PBEsol gives a single W adatom on one layer of pseudomorphic Ag on Ru(0001) (remark: the same calculation in r2SCAN+rVV10 missed its lab check on metal adatoms; the adatom is metastable, as it's lower once it enters or rearranges the surface; the added element's arrangement is assumed) an adatom adsorption energy, E_ads = E(slab+atom) − E(slab) − E(atom) of -2.814 eV. r2SCAN+rVV10 gives a single W adatom on two layers of pseudomorphic Ta on W(110) (remark: this method missed its lab check on metal adatoms; the added element's arrangement is assumed) an adatom adsorption energy, E_ads = E(slab+atom) − E(slab) − E(atom) of -6.047 eV. RPBE predicts that a single Ru adatom on Cu(100) (remark: the same calculation in r2SCAN+rVV10 missed its lab check on metal adatoms) has an adatom adsorption energy, E_ads = E(slab+atom) − E(slab) − E(atom) of -3.184 eV. RPBE predicts that a single Mo adatom on TiN(111), with a full layer of O in the places of the next N (remark: the same calculation in r2SCAN+rVV10 missed its lab check on metal adatoms; an idealized termination) has an adatom adsorption energy, E_ads = E(slab+atom) − E(slab) − E(atom) of -2.508 eV. r2SCAN+rVV10 predicts that one Ru atom adsorbed on two Ni monolayers grown pseudomorphically on Co(0001) (remark: this method missed its lab check on metal adatoms; the added element's arrangement is assumed) has an adatom adsorption energy, E_ads = E(slab+atom) − E(slab) − E(atom) of -4.708 eV. PBEsol gives a single Pd adatom on Si(111), with one H on each top Si atom (remark: the same calculation in r2SCAN+rVV10 missed its lab check on metal adatoms; it lies within the top layers, so is no ordinary adatom) an adatom adsorption energy, E_ads = E(slab+atom) − E(slab) − E(atom) of -3.862 eV. PBEsol predicts that Ru/Rh(111) (single adatom, 1.5% biaxial tensile strain) (remark: the same calculation in r2SCAN+rVV10 missed its lab check on metal adatoms; functionals disagree on its spin) has an adatom adsorption energy, E_ads = E(slab+atom) − E(slab) − E(atom) of -5.542 eV. r2SCAN+rVV10 gives a single Ni atom adsorbed on Ni(100) (remark: this method missed its lab check on metal adatoms) an adatom adsorption energy, E_ads = E(slab+atom) − E(slab) − E(atom) of -4.167 eV. r2SCAN+rVV10 gives an isolated Al adatom on Al(111) with in-surface Zn at a concentration of 1/4 ML (remark: this method missed its lab check on metal adatoms; the added element's arrangement is assumed) an adatom adsorption energy, E_ads = E(slab+atom) − E(slab) − E(atom) of -2.881 eV. rev-vdW-DF2 predicts that an isolated In adatom on the bare InAs(110) surface (remark: the same calculation in r2SCAN+rVV10 missed its lab check on metal adatoms) has an adatom adsorption energy, E_ads = E(slab+atom) − E(slab) − E(atom) of -1.913 eV. r2SCAN+rVV10 predicts that a single Cu adatom on Ta(110) with Mg in a quarter of its top layer (remark: this method missed its lab check on metal adatoms; the added element's arrangement is assumed) has an adatom adsorption energy, E_ads = E(slab+atom) − E(slab) − E(atom) of -4.059 eV. HSE06+D3(BJ)//r2SCAN+rVV10 gives a single Ir adatom on bare α-Al2O3(0001) (remark: the same calculation in r2SCAN+rVV10 missed its lab check on metal adatoms) an adatom adsorption energy, E_ads = E(slab+atom) − E(slab) − E(atom) of -2.039 eV.